formula	symmetry	system	theory	remark	result	measured
orthorhombic TaW7	Immm	-	r²SCAN	-	lattice parameter a 3.180 Å; cell parameter along the b axis 4.501 Å; unit-cell edge length c 18.01 Å; theoretical density 18.90 g/cm³; average nearest-neighbor distance 2.737 Å; shortest W nearest-neighbor distance 2.718 Å	-
monoclinic SnGeSTe	Pm	under uniaxial strain of +3% in the [010] direction	r²SCAN+rVV10	-	lattice parameter a 4.583 Å; cell parameter along the b axis 4.145 Å; unit-cell edge length c 11.24 Å; theoretical density 5.458 g/cm³; average nearest-neighbor distance 2.634 Å; shortest Te–neighbor distance in the first coordination shell 2.734 Å	-
rhombohedral Fe4CoGe2	R-3m	-	GGA-PBEsol	-	lattice parameter a 3.966 Å; unit-cell edge length c 17.58 Å; theoretical density 8.894 g/cm³; average nearest-neighbor distance 2.419 Å	-
MgCdSSe	R3m	+1.5% uniaxial strain along [0001]	HSE	-	lattice parameter a 4.163 Å; unit-cell edge length c 41.55 Å; theoretical density 3.958 g/cm³; average nearest-neighbor distance 2.537 Å; shortest Mg–neighbor distance in the first coordination shell 2.463 Å; distance from magnesium to the furthest atom in its first coordination sphere 2.592 Å	-
trigonal Hf4SnS7Se3	P3m1	under uniaxial strain of +0.8% in the [11-20] direction	HSE06+D3	-	lattice parameter a 3.666 Å; unit-cell edge length c 30.64 Å; theoretical density 5.996 g/cm³; average nearest-neighbor distance 2.562 Å; shortest Se–neighbor distance in the first coordination shell 2.652 Å; distance from selenium to the furthest atom in its first coordination sphere 2.661 Å	-
monoclinic InSb3S2Te4	Pm	(001)-plane biaxial strain: +2%	HSE06+D3	-	lattice parameter a 7.344 Å; cell parameter along the b axis 4.204 Å; unit-cell edge length c 10.19 Å; theoretical density 5.696 g/cm³; average nearest-neighbor distance 2.737 Å; shortest In–neighbor distance in the first coordination shell 2.508 Å	-
monoclinic Fe7Ni3	C2/m	under uniaxial strain of -1% in the [001] direction	GGA-PBEsol	-	lattice parameter a 12.73 Å; cell parameter along the b axis 3.476 Å; unit-cell edge length c 4.947 Å; theoretical density 8.760 g/cm³; average nearest-neighbor distance 2.445 Å; shortest Ni–neighbor distance in the first coordination shell 2.444 Å	-
tetragonal TiNb2Mn3	P4/mmm	under uniaxial strain of +2.4% in the [001] direction	r²SCAN	-	lattice parameter a 3.016 Å; unit-cell edge length c 9.276 Å; theoretical density 7.844 g/cm³; average nearest-neighbor distance 2.627 Å; shortest Ti–neighbor distance in the first coordination shell 2.632 Å; distance from titanium to the furthest atom in its first coordination sphere 2.632 Å	-
rhombohedral TaNbCN	R-3m	-	r²SCAN	-	lattice parameter a 3.148 Å; unit-cell edge length c 30.90 Å; theoretical density 11.26 g/cm³; average nearest-neighbor distance 2.194 Å; shortest Ta–neighbor distance in the first coordination shell 2.150 Å; distance from tantalum to the furthest atom in its first coordination sphere 2.296 Å	-
Ag3Al5	Cm	-	r²SCAN	-	lattice parameter a 17.91 Å; cell parameter along the b axis 2.922 Å; unit-cell edge length c 5.017 Å; theoretical density 5.826 g/cm³; average nearest-neighbor distance 2.743 Å; β angle of the conventional unit cell 95.38 °	-
trigonal zinc monosulfide	P3m1	under 4 GPa pressure	HSE	-	lattice parameter a 3.775 Å; unit-cell edge length c 67.83 Å; theoretical density 4.253 g/cm³; average nearest-neighbor distance 2.312 Å; shortest S–neighbor distance in the first coordination shell 2.311 Å; distance from sulfur to the furthest atom in its first coordination sphere 2.315 Å	ZnS (phase not stated) at ambient pressure: density 4.09 g/cm³ (300 K)
trigonal ZnSbAs	P3m1	-	r²SCAN	-	lattice parameter a 3.876 Å; unit-cell edge length c 4.977 Å; theoretical density 6.720 g/cm³; average nearest-neighbor distance 2.707 Å; shortest Sb–neighbor distance in the first coordination shell 2.840 Å; distance from antimony to the furthest atom in its first coordination sphere 2.888 Å	-
monoclinic Rh6PdCu	C2/m	(001)-plane biaxial strain: +1.5%	r²SCAN	-	lattice parameter a 8.608 Å; cell parameter along the b axis 11.55 Å; unit-cell edge length c 7.493 Å; theoretical density 11.79 g/cm³; average nearest-neighbor distance 2.646 Å; shortest Pd–neighbor distance in the first coordination shell 2.676 Å	-
orthorhombic GaAlPAs	Pmm2	(001)-plane biaxial strain: -2%	GGA-PBEsol	-	lattice parameter a 3.854 Å; cell parameter along the b axis 3.856 Å; unit-cell edge length c 5.665 Å; theoretical density 3.996 g/cm³; average nearest-neighbor distance 2.376 Å; shortest As–neighbor distance in the first coordination shell 2.420 Å	-
tetragonal Ba4Hf3O10	I4/mmm	under uniaxial strain of -3% in the [001] direction	HSE	-	lattice parameter a 4.185 Å; unit-cell edge length c 29.13 Å; theoretical density 8.104 g/cm³; average nearest-neighbor distance 2.212 Å; shortest O–neighbor distance in the first coordination shell 2.027 Å; distance from oxygen to the furthest atom in its first coordination sphere 2.093 Å	-
monoclinic Ge3Si4C3	Cm	under 8 GPa pressure	r²SCAN	doubtful: the cell's symmetry or starting geometry may have kept it from a lower structure	lattice parameter a 18.76 Å; cell parameter along the b axis 3.134 Å; unit-cell edge length c 4.662 Å; theoretical density 4.578 g/cm³; average nearest-neighbor distance 1.983 Å; shortest Ge–neighbor distance in the first coordination shell 1.952 Å	-